Simulation summary

PBE predicts that MgGd2Ge2 (space group P4/mbm) (+0.75% uniaxial strain along [001]) has an electronic DOS in a window of about ±0.2 eV centered on the Fermi energy of 0.346 states/eV per atom, a DOS spin polarization near EF of -5.43 %, a maximum local spin moment of 6.813 μ_B, an E(ε) − E(0) of 0.385 meV atom⁻¹ and an axial stress under uniaxial loading (tensile positive) of 0.713 GPa.